DFT results

1. Mo$_{0.5}$W$_{0.5}$S$_{2}$/InSe bilayer: HSE06 with r2SCAN's spin-orbit shift theoretical band gap E$_{g}$ of InSe 2.39 eV, theoretical band gap E$_{g}$ of Mo$_{0.5}$W$_{0.5}$S$_{2}$ 2.05 eV